Computed values

Calculations on NaScW2O8 (#13) with r2SCAN yield a hole effective mass along c of 2.0 m0, an effective mass of holes in the b direction of 7.0 m0 and a hole effective mass along a of 31 m0.